DFT results

Q: What does PBEsol give for Na3Cr3GeO8 (P2/m) (+2% uniaxial strain along [010], other dimensions held)?
A: The orientationally averaged effective hole mass (harmonic average) is 3.044 m_0, the highest spin magnetic moment among all atomic sites is 2.736 Bohr magnetons, the strain energy E_s is 3.647 meV/atom and the uniaxial tensile stress (negative in compression) is 5.828 GPa.

Task: estimate the revTPSS result for TaMoC2 (P-3m1).
Answer: average DOS within approximately ±0.2 eV of the Fermi level 0.556 states/eV per atom and average Fermi velocity 3.952 10⁵ m/s

Task: estimate the rev-vdW-DF2 result for Sc2Ge2S5 (P-3m1).
Answer: effective mass of electrons 0.38 m_0

Q: What does PET-OMAD-S (machine-learned potential) give for a two-dimensional crystal of ordered MoS0.5Se1.5?
A: The E_form is -0.77 eV atom⁻¹.

Q: What does GFN1-xTB (tight binding) give for BN (P-6m2) (remark: doubtful)?
A: The effective mass of electrons is 1.53 m_0.

Task: estimate the LDA result for Ca3SnI8 (P3m1) (-0.5% biaxial strain in the (0001) plane) (remark: doubtful).
Answer: orientationally averaged effective hole mass (harmonic average) 1.838 m_0

Q: What does PBEsol give for a sheet of InGaSSe (-1.5% biaxial strain in its plane) (remark: doubtful)?
A: The VBM depth below vacuum is 5.44 eV.

Task: estimate the PBE result for PdNi (P-6m2) (no spin) (remark: doubtful).
Answer: average DOS within approximately ±0.4 eV of the Fermi level 2.147 states/eV per atom